bare AlN(10-10), N atom (in C6H18N3Ti; bonded to 2 C and Ti, and to Al of the surface; one of 2 alike) of the adsorbed product of the step Ti(NMe2)4 → Ti(NMe2)3* + NMe2*, coverage 1.08 per nm² by PBEsol ΔSCF on r2SCAN+rVV10 geometries (remark: not checked against measurements; the product may have lower forms) => N 1s XPS chemical shift vs. N bonded to 2 C and Ti in gas-phase Ti[N(CH3)2]4 0.63 eV
pristine monoclinic HfO₂(001), N atom (in C6H16NSi; bonded to 2 C and Si) of reacted SiH3(NiPr2) (split into C6H16NSi (on Hf and O) and H (on Hf)), adsorbed at an areal density of 0.95/nm² by HSE06 ΔSCF on r2SCAN+rVV10 geometries (remark: not checked against measurements; the surface is metastable, as it has a lower form; other products may be lower) => shift in N 1s binding energy from that of N bonded to 2 C and Si in SiH₃(NiPr₂) vapor 0.20 eV